Simulation summary

bare Ru(0001), reaction Al(iBu)3 → Al(iBu)2* + iBu* (Al(iBu)3 = triisobutylaluminium) at a full inhibitor layer of aniline (bound by aniline → C6H6N* + ½ H2; 1.9 per nm²), 1.57 nm² cell by optB88-vdW//r2SCAN+rVV10 (remark: not checked against measurements; an unconfirmed saddle) => ΔE‡ relative to the separated reactants -0.46 eV, Ea from the adsorbed state 1.53 eV
pristine TiN(100), reaction Cu(dmap)2 → C10H23CuN2O2* + H* (by C-H scission, with the H going to the surface's N; Cu(dmap)2 = bis(1-dimethylamino-2-propoxo)copper), in-plane cell area 1.78 nm², pressure of the gas 10 Pa by transition-state theory on rev-vdW-DF2//r2SCAN+rVV10 (remark: this method missed its lab check on sticking probabilities; the adsorbed molecule has a nearly broken bond; the product can fall back, so it assumes a further step that takes 1 s; with estimated vibrations) => lg(r_net / s⁻¹) per site, competing pathways excluded, T = 150 °C -15.5, lg(r_net / s⁻¹) per site, competing pathways excluded, T = 250 °C -12.5, lg(r_net / s⁻¹) per site, competing pathways excluded, T = 350 °C -10.5, lg(r_net / s⁻¹) per site, competing pathways excluded, T = 450 °C -9.0
Cu(111) (clean surface), reaction Ru(EtCp)2 → Ru(EtCp)* + EtCp* (Ru(EtCp)2 = bis(ethylcyclopentadienyl)ruthenium) at a full inhibitor layer of 1,2,4-triazole (bound by triazole → C2H2N3* + ½ H2; 5.4 per nm²), less one molecule per cell,, in-plane cell area 1.48 nm², pressure of the gas 10 Pa by transition-state theory on rev-vdW-DF2//r2SCAN+rVV10 (remark: not checked against measurements; a lower path may exist; a product has no bond to the surface, and might desorb; from a constrained structure, not a true saddle; the inhibitors move aside, over an unknown barrier; the product can fall back, so it assumes a further step that takes 1 s; with estimated vibrations) => lg(r_net / s⁻¹) per site, competing pathways excluded, T = 150 °C -30.1, lg(r_net / s⁻¹) per site, competing pathways excluded, T = 250 °C -26.8, lg(r_net / s⁻¹) per site, competing pathways excluded, T = 350 °C -24.5
OH-terminated disordered RuO2 layer on Ru(0001) at 3.8 OH/nm², modelling native ruthenium oxide, reaction Ru(EtCp)2 → C14H17Ru* + H* (by C-H scission; Ru(EtCp)2 = bis(ethylcyclopentadienyl)ruthenium) at a full inhibitor layer of acetylacetone (enol) (bound by Hacac + OH* → C5H7O2* + H2O; 2.5 per nm²), less one molecule per cell,, 1.57 nm² surface unit cell by rev-vdW-DF2//r2SCAN+rVV10 (remark: not checked against measurements; its electronic state is in doubt; one patch of a glass that a learned potential made) => ΔE‡ relative to the separated reactants 1.10 eV, Ea from the adsorbed state 2.21 eV, ΔETS = ETS(with inhibitor) − ETS(without inhibitor), best site on each surface 1.29 eV, energy of the adsorbed products relative to the separated reactants -0.13 eV